First-principles data

Task: estimate the rev-vdW-DF2 result for Al-terminated D0₂₃-ZrAl3(110) with adsorbed Al(CH3CH(CH2)CH3)Br2.
Answer: minimum adsorbate–surface Al–Zr distance 2.92 Å, shortest bond between an Al atom of the adsorbate and an Al atom of the surface 2.95 Å, minimum adsorbate–surface Br–Al distance 2.47 Å, longest aluminum-bromine bond length in the adsorbate 2.69 Å, Al-C bond length of the adsorbed species 1.99 Å and d_C–C of the adsorbed species 1.53 Å